PBE+D3(BJ) predicts that a neutral native S interstitial (Sᵢ) in trigonal W₄SSe₇ (space group P3m1, #156) (36-atom simulation cell, with respect to the elemental phases) has a formation energy of 1.60 eV.
PBE+D4 gives a neutral Li interstitial in BaS2 (space group C2/c) (24-atom cell, Ba-rich) (remark: doubtful: it includes the strain energy of another functional's geometry) a formation energy of -0.58 eV.
RPBE predicts that a neutral vacant Ge site (VGe) (site 4 of 4) in trigonal SiGe (space group P3m1, #156) (32-atom simulation cell, Ge-rich chemical potentials) has a formation energy of 3.15 eV.
SevenNet-l3i5 (machine-learned potential) gives a neutral vacant Ti site (VTi) in hexagonal TiMoS₄ (space group P6̄m2, #187) (24-atom simulation cell, with respect to the elemental phases) (remark: doubtful: it includes the strain energy of another functional's geometry) a formation energy of 4.31 eV.
DFT (PBEsol) gives a neutral C interstitial in Ta2BP (space group R-3m) (28-atom cell, from the pure elements) a formation energy of 2.79 eV.
DFT (PBEsol) gives a neutral vacant B site (VB) in hexagonal manganese diboride (space group P6/mmm, #191) (24-atom simulation cell, B-rich chemical potentials) a formation energy of 0.65 eV.
MACE-MPA-0 (machine-learned potential) predicts that a neutral vacant B site (VB) (next to 6 B) in rhombohedral tetraboron carbide (space group R3̄m, #166) (30-atom simulation cell, C-rich chemical potentials) has a formation energy of 3.08 eV.
r2SCAN meta-GGA predicts that a neutral native Zn interstitial (Znᵢ) in monoclinic Zn₃S₂Se (space group Cm, #8) (+1.2% biaxial strain in the (112̄0) plane (cubic {110}), 24-atom supercell, referenced to the pure elements) (remark: doubtful: it includes the strain energy of another functional's geometry) has a formation energy of 3.11 eV.
r2SCAN meta-GGA predicts that a neutral vacant Sc site (VSc) (site 1 of 2) in rhombohedral Sc₂GaAlO₆ (space group R3, #146) (40-atom simulation cell, with respect to the elemental phases) has a formation energy of 13.40 eV.
r2SCAN meta-GGA predicts that a neutral Hf vacancy in HfO2 (space group Pca21) (24-atom cell, O-rich) (remark: doubtful) has a formation energy of 5.64 eV.
SevenNet-l3i5 (machine-learned potential) gives a neutral Ti vacancy in HfTiSi4 (space group F222) (36-atom cell, from the pure elements) a formation energy of 3.56 eV.
PET-OMat-S (machine-learned potential) predicts that a neutral vacant N site (VN) (site 3 of 6) in trigonal GaAl₂N₃ (space group P3m1, #156) (48-atom simulation cell, with respect to the elemental phases) has a formation energy of 3.04 eV.
PET-MAD-S 1.6 (machine-learned potential) gives a neutral vacant Al site (VAl) (site 1 of 6) in orthorhombic Ti₂TaNbAl₁₂ (space group Pmmm, #47) (32-atom simulation cell, with respect to the elemental phases) a formation energy of 2.20 eV.
DFT (PBEsol) predicts that a neutral Ge vacancy in Cs2GeCl6 (space group Fm-3m) (36-atom cell, from the pure elements) has a formation energy of 6.97 eV.
MACE-MPA-0 (machine-learned potential) gives a neutral vacant Zn site (VZn) in monoclinic Mg₂ZnO₃ (space group C2/m, #12) (36-atom simulation cell, with respect to the elemental phases) a formation energy of 3.11 eV.
DFT (PBE) predicts that a neutral native Al interstitial (Alᵢ) in tetragonal lithium metaaluminate (space group P4₁2₁2, #92) (32-atom simulation cell, with respect to the elemental phases) (remark: doubtful: it includes the strain energy of another functional's geometry) has a formation energy of 4.65 eV.